Relaxed structures from a DFT study of randomly placed Ta atoms on Rh sites in Rh (Fm-3m); 5.8 per 100 lattice sites

They can include metastable forms, forms that only their symmetry keeps from distorting, and reference structures, such as a clean host or a free molecule. Many lattices were held, and may come from another functional. Learned potentials proposed many of the starting structures, and made any amorphous part.

A periodic cell (196 Rh and 12 Ta atoms), relaxed in PBEsol with the lattice free:
208
Lattice="3.8 -9.4807 9.496 3.7867 -7.5844 -11.3897 13.2836 5.6905 0.0085" pbc="T T T"
Rh 5.644 -7.588 -9.512
Rh 7.579 -5.686 -9.499
Rh 11.395 -5.688 -9.468
Rh 13.271 -3.797 -9.483
Rh 17.066 -3.801 -9.48
Rh 15.181 -1.912 -9.48
Rh 9.423 -3.72 -9.443
Rh 5.685 -9.465 -7.575
Rh 9.47 -9.466 -7.637
Rh 3.779 -7.616 -7.566
Rh 7.561 -7.556 -7.599
Rh 11.401 -7.623 -7.595
Rh 5.67 -5.684 -7.633
Rh 9.505 -5.691 -7.607
Rh 13.298 -5.736 -7.566
Rh 17.074 -5.691 -7.595
Rh 11.385 -3.805 -7.593
Rh 15.153 -3.823 -7.624
Rh 13.276 -1.896 -7.588
Rh 15.179 -0.003 -7.566
Ta 7.512 -3.923 -7.513
Rh 5.677 -11.393 -5.705
Rh 9.481 -11.373 -5.679
Rh 7.588 -9.49 -5.713
Rh 11.389 -9.517 -5.69
Rh 5.682 -7.601 -5.691
Ta 9.481 -7.574 -5.686
Rh 13.28 -7.598 -5.687
Rh 17.099 -7.548 -5.702
Rh 3.794 -5.691 -5.685
Rh 7.564 -5.726 -5.674
Rh 11.387 -5.691 -5.7
Rh 15.181 -5.69 -5.675
Rh 1.92 -3.789 -5.663
Rh 5.649 -3.76 -5.677
Rh 9.488 -3.81 -5.699
Rh 13.308 -3.787 -5.689
Rh 17.078 -3.8 -5.691
Rh 7.602 -1.907 -5.716
Rh 11.424 -1.92 -5.672
Rh 15.169 -1.894 -5.689
Rh 13.288 0.01 -5.682
Rh 9.499 -13.297 -3.8
Rh 7.541 -11.368 -3.811
Rh 11.386 -11.374 -3.781
Rh 15.212 -11.394 -3.812
Ta 5.682 -9.495 -3.788
Rh 9.471 -9.481 -3.805
Rh 13.282 -9.464 -3.785
Rh 17.076 -9.472 -3.785
Rh 3.791 -7.586 -3.796
Rh 7.581 -7.596 -3.754
Rh 11.362 -7.553 -3.829
Rh 15.16 -7.6 -3.781
Rh 18.986 -7.59 -3.809
Rh 5.697 -5.69 -3.807
Rh 9.491 -5.684 -3.772
Rh 13.285 -5.685 -3.793
Rh 17.079 -5.691 -3.782
Rh 3.77 -3.789 -3.764
Rh 7.581 -3.783 -3.798
Rh 11.389 -3.817 -3.765
Rh 15.185 -3.796 -3.816
Rh 5.686 -1.866 -3.77
Rh 9.488 -1.901 -3.797
Rh 13.308 -1.898 -3.758
Rh 7.587 0.023 -3.772
Rh 11.38 0 -3.81
Ta 15.171 0.008 -3.773
Rh 13.282 1.902 -3.789
Rh 9.47 -15.169 -1.895
Rh 7.577 -13.261 -1.916
Rh 11.383 -13.291 -1.893
Rh 15.19 -13.282 -1.89
Rh 5.696 -11.384 -1.895
Rh 9.437 -11.395 -1.875
Rh 13.285 -11.385 -1.894
Ta 17.109 -11.38 -1.877
Rh 7.586 -9.479 -1.896
Rh 11.38 -9.451 -1.911
Rh 15.17 -9.467 -1.904
Rh 18.972 -9.475 -1.885
Rh 5.664 -7.58 -1.873
Rh 9.489 -7.578 -1.899
Rh 17.08 -7.595 -1.887
Rh 13.29 -7.532 -1.865
Rh 3.774 -5.709 -1.889
Rh 7.573 -5.677 -1.897
Rh 11.403 -5.71 -1.892
Rh 15.192 -5.672 -1.887
Rh 1.894 -3.783 -1.899
Rh 5.685 -3.794 -1.895
Rh 9.484 -3.771 -1.881
Rh 13.281 -3.796 -1.885
Rh 17.073 -3.792 -1.877
Rh 3.796 -1.892 -1.893
Ta 7.596 -1.896 -1.893
Rh 11.388 -1.889 -1.903
Rh 15.175 -1.914 -1.876
Rh 5.686 0.022 -1.895
Rh 9.505 0.007 -1.898
Rh 13.266 0.002 -1.887
Rh 11.416 1.926 -1.894
Rh 13.28 3.797 -1.896
Ta 11.307 -11.313 -0.133
Rh 7.558 -15.192 0.008
Rh 9.483 -13.27 0.001
Rh 7.59 -11.369 0.01
Rh 15.176 -11.367 -0.005
Rh 5.725 -9.479 0
Rh 9.498 -9.457 0.029
Rh 13.279 -9.483 -0.007
Rh 17.098 -9.468 0.032
Rh 3.796 -7.599 0.01
Rh 7.56 -7.568 -0.026
Rh 11.388 -7.581 0.02
Ta 15.196 -7.563 0
Rh 18.984 -7.596 0.036
Rh 5.698 -5.67 0.032
Rh 9.486 -5.691 0
Rh 13.285 -5.69 0.025
Rh 17.086 -5.686 0.012
Rh 3.765 -3.792 -0.022
Rh 7.592 -3.787 0.007
Rh 11.368 -3.797 -0.012
Rh 1.892 -1.88 0.015
Rh 5.708 -1.874 -0.007
Rh 9.504 -1.894 0.006
Rh 13.272 -1.901 0.01
Rh 3.788 -0.024 -0.015
Rh 7.596 0.033 -0.022
Rh 11.376 0.001 0.03
Ta 15.17 0.004 -0.001
Rh 5.669 1.858 0.03
Rh 9.493 1.908 -0.003
Rh 13.304 1.881 0.009
Rh 11.375 3.813 0.003
Rh 15.161 -3.811 0.052
Rh 7.588 -13.278 1.904
Rh 9.51 -11.387 1.905
Rh 5.712 -11.347 1.881
Rh 11.401 -9.51 1.904
Rh 7.58 -9.447 1.906
Rh 15.199 -9.447 1.907
Rh 5.688 -7.588 1.911
Rh 9.478 -7.576 1.897
Rh 13.282 -7.585 1.911
Rh 17.12 -7.539 1.936
Rh 3.795 -5.696 1.887
Rh 7.591 -5.717 1.926
Rh 11.38 -5.686 1.912
Rh 15.187 -5.695 1.917
Rh 1.906 -3.787 1.903
Rh 5.678 -3.808 1.87
Rh 9.492 -3.793 1.908
Rh 13.295 -3.797 1.9
Rh 17.079 -3.794 1.908
Rh 3.768 -1.885 1.917
Rh 7.602 -1.886 1.886
Rh 11.403 -1.9 1.931
Rh 15.175 -1.901 1.9
Rh 5.694 0.002 1.895
Rh 9.515 0.014 1.869
Rh 13.284 -0.003 1.907
Rh 11.39 1.894 1.893
Ta 13.417 -11.31 1.997
Ta 7.5 -3.791 3.703
Rh 7.566 -11.357 3.799
Rh 5.691 -9.475 3.792
Rh 9.499 -9.479 3.799
Rh 13.285 -9.463 3.819
Rh 3.77 -7.606 3.787
Rh 7.6 -7.577 3.813
Rh 11.382 -7.565 3.814
Rh 15.192 -7.572 3.806
Rh 5.696 -5.7 3.827
Rh 9.477 -5.651 3.813
Rh 13.288 -5.693 3.81
Rh 17.081 -5.684 3.814
Rh 3.8 -3.8 3.795
Rh 11.393 -3.791 3.798
Rh 15.176 -3.79 3.847
Rh 9.485 -1.933 3.81
Rh 13.276 -1.887 3.808
Rh 11.388 0.017 3.828
Rh 15.192 -0.019 3.769
Rh 5.701 -11.353 5.679
Rh 7.594 -9.467 5.694
Rh 5.674 -7.606 5.694
Rh 9.494 -7.577 5.696
Rh 13.322 -7.596 5.713
Rh 3.795 -5.697 5.689
Rh 7.596 -5.655 5.695
Rh 11.397 -5.706 5.699
Rh 15.169 -5.656 5.712
Rh 13.282 -3.786 5.702
Rh 17.1 -3.793 5.687
Rh 11.399 -1.89 5.707
Rh 15.176 -1.892 5.694
Ta 9.561 -3.804 5.782
Rh 5.684 -9.495 7.594
Rh 3.801 -7.58 7.595
Rh 7.568 -7.604 7.587
Rh 11.395 -7.581 7.603
Rh 9.49 -5.714 7.608
Rh 13.296 -5.695 7.608
Rh 15.181 -3.776 7.607
Rh 17.079 -3.789 9.497

A periodic cell (196 Rh and 12 Ta atoms), relaxed in PBEsol with the lattice free:
208
Lattice="3.7981 -7.5815 -11.3782 -11.3923 3.7935 -7.5865 7.5965 11.3786 -3.7968" pbc="T T T"
Rh 0.005 7.589 -22.743
Rh -1.873 3.817 -20.86
Rh 0.01 5.656 -20.828
Rh -5.695 -1.875 -18.996
Rh -3.749 -0.007 -18.956
Rh -1.896 1.932 -18.957
Ta -3.886 3.793 -19.041
Rh 0.012 3.804 -18.954
Rh 1.911 5.7 -18.973
Rh 0.03 7.61 -18.965
Rh -1.887 5.669 -18.939
Rh -5.684 -3.805 -17.056
Rh -7.583 -1.893 -17.067
Rh -3.755 -1.857 -17.06
Rh -5.713 -0.014 -17.06
Rh -3.778 1.918 -17.069
Rh 0.016 1.896 -17.07
Rh 3.761 1.928 -17.072
Rh 1.902 3.817 -17.069
Rh 5.697 3.768 -17.068
Rh -3.796 5.662 -17.076
Rh 0.014 5.713 -17.066
Rh 3.802 5.686 -17.077
Rh -1.892 7.583 -17.067
Rh 1.939 7.609 -17.064
Ta 0.01 9.481 -17.081
Rh -1.86 0.02 -17.05
Ta -1.811 3.798 -16.988
Rh -3.788 -3.792 -15.176
Ta 0 -3.786 -15.17
Rh -5.679 -1.898 -15.182
Rh -1.897 -1.894 -15.17
Rh 1.871 -1.915 -15.166
Rh -7.59 -0.018 -15.158
Rh -3.812 0.012 -15.164
Rh -0.01 0 -15.18
Rh 3.778 0.012 -15.193
Rh -5.684 1.901 -15.168
Rh -1.888 1.891 -15.164
Rh 1.893 1.9 -15.165
Rh -3.772 3.799 -15.152
Rh 0.02 3.805 -15.157
Rh 3.791 3.83 -15.189
Rh 7.574 3.756 -15.185
Rh -5.685 5.698 -15.18
Rh -1.89 5.707 -15.168
Rh 1.877 5.721 -15.161
Rh 5.697 5.686 -15.176
Rh -3.783 7.597 -15.171
Rh 0.009 7.596 -15.168
Rh -1.894 9.483 -15.176
Rh 1.903 9.49 -15.17
Ta 5.598 1.893 -15.086
Rh 3.778 7.588 -15.145
Rh -0.014 -5.703 -13.276
Rh -1.912 -3.8 -13.277
Rh 1.887 -3.795 -13.256
Rh -3.8 -1.892 -13.269
Rh -0.024 -1.879 -13.264
Rh 3.748 -1.904 -13.267
Rh -5.663 -0.013 -13.267
Rh 1.861 0.02 -13.266
Rh 5.679 -0.049 -13.284
Rh -7.594 1.889 -13.271
Rh -3.757 1.907 -13.293
Rh 0.008 1.902 -13.264
Rh 3.757 1.912 -13.261
Rh 7.618 1.942 -13.259
Rh -5.71 3.8 -13.262
Rh -1.896 3.796 -13.279
Rh 5.686 3.802 -13.272
Rh 9.501 3.809 -13.287
Rh -3.773 5.679 -13.275
Rh -0.003 5.681 -13.252
Rh 3.792 5.692 -13.273
Rh 7.54 5.697 -13.267
Rh -5.64 7.606 -13.303
Rh -1.893 7.614 -13.258
Rh 1.9 7.595 -13.272
Rh 5.688 7.588 -13.28
Rh -3.798 9.449 -13.263
Rh 0.01 9.488 -13.281
Rh 3.829 9.465 -13.255
Rh -1.907 11.363 -13.264
Rh -1.897 -0.023 -13.243
Rh 1.916 3.802 -13.248
Rh 1.902 -5.677 -11.356
Rh -0.027 -3.815 -11.38
Rh 3.802 -3.814 -11.386
Rh -1.901 -1.902 -11.374
Rh 1.889 -1.895 -11.369
Rh -7.595 0.003 -11.378
Rh -3.794 -0.004 -11.374
Rh -9.509 1.882 -11.39
Rh -5.685 1.895 -11.38
Rh -1.902 1.902 -11.379
Rh 5.695 1.913 -11.394
Rh -7.57 3.812 -11.392
Rh -3.795 3.793 -11.385
Rh -0.03 3.816 -11.387
Rh 3.769 3.813 -11.368
Rh 7.622 3.807 -11.377
Rh -5.686 5.69 -11.385
Rh -1.9 5.697 -11.385
Rh 1.895 5.691 -11.379
Rh 5.698 5.699 -11.354
Rh 9.495 5.679 -11.388
Rh -3.796 7.583 -11.375
Rh 0.012 7.588 -11.392
Rh 3.792 7.585 -11.373
Rh 7.602 7.585 -11.398
Rh -5.666 9.473 -11.38
Rh -1.886 9.48 -11.384
Rh 1.895 9.483 -11.379
Rh -3.775 11.377 -11.393
Rh 0.007 11.384 -11.389
Rh -1.894 13.28 -11.386
Rh 5.691 -1.943 -11.319
Rh -0.004 0.022 -11.344
Ta 3.801 -0.002 -11.345
Rh 1.87 1.903 -11.343
Rh 1.881 -3.811 -9.487
Rh 0.006 -1.9 -9.489
Rh 3.793 -1.862 -9.469
Rh -5.703 0.003 -9.485
Rh -1.921 0.004 -9.504
Rh 1.892 0.005 -9.472
Rh 5.731 0.022 -9.486
Ta -7.581 1.898 -9.485
Rh -3.803 1.89 -9.481
Rh -0.009 1.907 -9.479
Rh 3.798 1.891 -9.496
Rh -9.493 3.797 -9.501
Rh -5.655 3.775 -9.467
Rh -1.907 3.794 -9.478
Rh 1.885 3.823 -9.494
Rh 5.689 3.803 -9.484
Rh -7.594 5.674 -9.475
Rh -3.78 5.708 -9.48
Rh -0.026 5.702 -9.508
Rh 3.8 5.664 -9.499
Rh 7.625 5.691 -9.497
Rh -5.685 7.564 -9.505
Rh -1.904 7.585 -9.493
Rh 1.901 7.579 -9.485
Rh 5.686 7.561 -9.495
Rh -0.015 9.448 -9.488
Rh -7.553 9.455 -9.493
Rh -3.777 9.494 -9.465
Rh 3.799 9.511 -9.51
Rh -1.871 11.377 -9.514
Rh 1.891 11.38 -9.489
Rh 0.005 13.281 -9.5
Rh -1.905 -1.901 -7.592
Rh 1.897 -1.898 -7.584
Rh -3.803 -0.019 -7.606
Rh -0.023 0.01 -7.571
Rh 3.786 0.002 -7.566
Rh -5.699 1.896 -7.591
Rh -1.902 1.899 -7.597
Rh 1.888 1.909 -7.585
Rh -7.608 3.794 -7.613
Rh -3.799 3.799 -7.59
Rh 0.012 3.796 -7.614
Rh 3.8 3.823 -7.566
Rh -5.693 5.693 -7.583
Rh -1.899 5.695 -7.595
Rh 1.892 5.681 -7.598
Rh 5.711 5.696 -7.594
Rh -3.777 7.596 -7.606
Rh -0.002 7.588 -7.592
Rh 3.795 7.571 -7.605
Rh 7.596 7.59 -7.595
Rh -1.913 9.485 -7.614
Rh 1.895 9.49 -7.604
Rh 5.706 9.476 -7.613
Rh -0.021 11.353 -7.601
Rh 3.795 11.381 -7.604
Rh -0.019 -1.908 -5.755
Ta 3.859 9.447 -5.773
Rh 1.903 -3.792 -5.694
Rh -1.894 0 -5.709
Ta 1.911 -0.003 -5.715
Rh -3.795 1.917 -5.72
Rh -0.022 1.884 -5.68
Rh 3.818 1.923 -5.729
Rh -5.701 3.799 -5.693
Rh -1.928 3.811 -5.719
Rh 1.879 3.799 -5.688
Rh -3.803 5.686 -5.695
Rh -0.026 5.684 -5.71
Ta 3.793 5.71 -5.695
Rh -1.882 7.562 -5.692
Rh 5.72 7.581 -5.689
Rh 1.888 7.65 -5.716
Rh 7.622 9.502 -5.698
Rh 5.679 11.378 -5.681
Rh -0.001 -0.031 -3.813
Rh -5.697 1.904 -3.821
Rh -1.917 1.879 -3.825
Rh 1.903 1.92 -3.78
Rh -0.009 3.77 -3.772
Rh 3.823 3.769 -3.833
Rh 1.866 5.712 -3.822
Rh 3.824 7.619 -3.793
Rh 5.711 9.487 -3.783
Ta -0.087 1.834 -1.897
Ta 1.985 3.889 -1.909

A periodic cell (196 Rh and 12 Ta atoms), relaxed in PBEsol with the lattice free:
208
Lattice="0.0048 7.5818 11.3861 0.0027 -11.3767 7.5932 15.1773 0.0005 0.006" pbc="T T T"
Rh 0.001 -1.886 1.896
Rh 3.842 -1.892 1.897
Rh 7.595 -1.875 1.892
Ta 11.362 -1.895 1.896
Rh 1.899 0.007 1.9
Rh 5.694 -0.002 1.892
Rh 9.48 0.012 1.901
Rh 13.302 -0.012 1.902
Rh 5.695 -5.68 3.793
Rh 13.278 -5.679 3.808
Rh 3.806 -3.774 3.774
Rh 7.597 -3.771 3.751
Rh 11.389 -3.771 3.821
Rh 15.162 -3.796 3.777
Rh 1.894 -1.889 3.787
Rh 5.7 -1.899 3.793
Rh 9.489 -1.889 3.801
Rh 13.283 -1.892 3.791
Rh 0.006 0.007 3.797
Rh 3.816 -0.019 3.801
Rh 7.586 -0.009 3.823
Rh 11.364 -0.02 3.805
Rh 1.916 1.887 3.801
Rh 5.699 1.903 3.794
Rh 9.488 1.883 3.813
Rh 13.261 1.894 3.8
Rh 1.905 -3.816 5.647
Rh 1.914 -7.592 5.689
Rh 5.683 -7.59 5.679
Rh 9.473 -7.59 5.689
Rh 13.302 -7.588 5.674
Rh 0.002 -5.692 5.683
Rh 3.826 -5.706 5.662
Rh 7.588 -5.675 5.682
Rh 11.343 -5.723 5.689
Rh 5.692 -3.788 5.693
Rh 9.477 -3.8 5.652
Rh 13.284 -3.79 5.695
Ta 0.009 -1.876 5.676
Rh 3.792 -1.902 5.694
Rh 7.561 -1.905 5.707
Rh 11.39 -1.903 5.702
Rh 1.906 -0.009 5.708
Rh 5.683 0.001 5.657
Rh 9.492 -0.026 5.721
Rh 13.27 0.001 5.665
Rh 0.003 1.859 5.687
Rh 3.813 1.909 5.701
Rh 7.591 1.892 5.688
Rh 11.366 1.942 5.725
Rh 5.677 3.776 5.716
Rh 13.294 3.785 5.743
Ta 7.505 -7.594 7.519
Rh 1.906 -9.476 7.591
Rh 5.688 -9.495 7.592
Rh 9.471 -9.459 7.598
Rh 13.283 -9.481 7.594
Ta 3.812 -7.578 7.596
Rh 11.367 -7.59 7.581
Rh 15.168 -7.606 7.59
Rh 1.901 -5.688 7.556
Rh 5.693 -5.674 7.595
Rh 9.469 -5.713 7.606
Rh 13.278 -5.69 7.577
Rh 0.003 -3.762 7.573
Ta 3.787 -3.805 7.589
Rh 7.612 -3.784 7.597
Rh 11.394 -3.804 7.569
Rh 1.916 -1.902 7.588
Rh 5.691 -1.912 7.592
Rh 9.483 -1.921 7.588
Rh 13.271 -1.895 7.588
Rh 3.807 -0.007 7.591
Rh 7.59 0.013 7.59
Rh 11.39 -0.007 7.584
Rh 15.165 0.004 7.611
Rh 1.907 1.888 7.602
Rh 5.699 1.887 7.593
Rh 9.472 1.904 7.586
Rh 13.276 1.892 7.61
Rh 0.009 3.778 7.588
Rh 3.821 3.784 7.62
Rh 7.588 3.788 7.591
Rh 11.354 3.8 7.605
Ta 15.174 -5.599 9.425
Ta 9.407 -0.003 9.418
Rh 3.808 -9.511 9.494
Rh 11.379 -9.515 9.486
Rh 0.013 -9.434 9.487
Rh 7.586 -9.433 9.488
Rh 1.882 -7.582 9.507
Rh 5.691 -7.584 9.506
Rh 13.308 -7.569 9.498
Rh 3.785 -5.689 9.506
Rh 7.599 -5.705 9.499
Rh 11.402 -5.667 9.488
Rh 1.911 -3.763 9.511
Rh 5.674 -3.821 9.494
Rh 9.491 -3.797 9.494
Rh 13.29 -3.798 9.5
Rh 3.86 -1.875 9.523
Rh 7.58 -1.92 9.497
Rh 11.344 -1.851 9.52
Rh 15.176 -1.899 9.498
Ta 1.907 0.003 9.5
Rh 5.705 0.001 9.5
Rh 13.279 -0.003 9.494
Rh 11.358 1.827 9.488
Rh 0.003 1.921 9.513
Rh 3.826 1.865 9.495
Rh 7.581 1.909 9.505
Rh 1.911 3.786 9.48
Rh 5.689 3.829 9.489
Rh 9.488 3.787 9.496
Rh 13.274 3.817 9.495
Ta 0.012 5.675 9.476
Rh 3.798 5.687 9.492
Rh 7.565 5.689 9.464
Rh 11.389 5.674 9.494
Ta 9.579 -7.587 9.576
Rh 3.779 -7.591 11.424
Rh 7.609 -7.579 11.412
Rh 11.408 -7.583 11.393
Rh 1.87 -5.693 11.391
Rh 5.696 -5.692 11.394
Rh 9.505 -5.669 11.397
Rh 13.312 -5.697 11.403
Rh 0.013 -3.814 11.415
Rh 3.814 -3.758 11.415
Rh 7.599 -3.799 11.429
Rh 11.37 -3.77 11.397
Rh 1.902 -1.892 11.395
Rh 5.71 -1.894 11.408
Rh 9.496 -1.877 11.393
Rh 13.282 -1.906 11.394
Rh 0.005 -0.004 11.385
Rh 3.81 0.017 11.412
Rh 7.59 -0.007 11.393
Rh 1.906 1.897 11.389
Rh 5.701 1.904 11.391
Rh 9.491 1.878 11.387
Rh 13.285 1.907 11.389
Rh 0.029 3.811 11.398
Rh 3.799 3.789 11.388
Rh 7.581 3.811 11.382
Rh 11.38 3.786 11.388
Rh 1.907 5.684 11.391
Rh 5.701 5.699 11.389
Rh 9.492 5.69 11.391
Rh 13.281 5.682 11.395
Rh 15.172 7.549 11.37
Rh 3.774 7.562 11.385
Rh 7.617 7.571 11.384
Ta 15.167 -7.674 11.485
Ta 11.462 0.007 11.486
Rh 1.917 -7.571 13.277
Rh 9.484 -7.562 13.27
Rh 3.842 -5.684 13.281
Rh 7.588 -5.694 13.295
Rh 11.367 -5.681 13.294
Rh 15.177 -5.686 13.312
Rh 1.903 -3.821 13.305
Rh 5.705 -3.787 13.283
Rh 9.489 -3.782 13.337
Rh 13.289 -3.793 13.288
Rh 0.007 -1.866 13.288
Rh 3.796 -1.904 13.289
Rh 7.598 -1.89 13.295
Rh 11.388 -1.915 13.301
Rh 1.902 -0.003 13.287
Rh 5.704 0.001 13.333
Rh 9.487 0.005 13.293
Rh 13.269 0.001 13.325
Rh 0.022 1.845 13.285
Rh 3.8 1.905 13.289
Rh 7.578 1.875 13.285
Rh 11.386 1.919 13.291
Rh 1.905 3.817 13.303
Rh 5.709 3.782 13.276
Rh 9.489 3.81 13.297
Rh 13.287 3.784 13.285
Rh 3.782 -0.024 15.134
Rh 1.906 -5.696 15.185
Rh 5.694 -5.685 15.179
Rh 9.488 -5.691 15.19
Rh 13.284 -5.686 15.193
Rh 0.006 -3.776 15.202
Rh 3.803 -3.814 15.168
Rh 7.585 -3.807 15.171
Rh 11.393 -3.815 15.214
Rh 1.911 -1.911 15.18
Rh 5.695 -1.908 15.186
Rh 9.488 -1.904 15.191
Rh 13.283 -1.909 15.19
Rh 0.018 -0.006 15.19
Rh 7.598 -0.003 15.186
Rh 11.397 0.004 15.168
Rh 1.912 1.893 15.177
Rh 9.485 1.899 15.176
Rh 1.918 -3.798 17.078
Rh 5.689 -3.792 17.083
Rh 9.491 -3.817 17.073
Rh 13.278 -3.792 17.088
Rh 0.011 -1.925 17.064
Rh 3.813 -1.883 17.077
Rh 7.594 -1.915 17.077
Rh 11.37 -1.862 17.062
Rh 11.405 -3.795 18.978
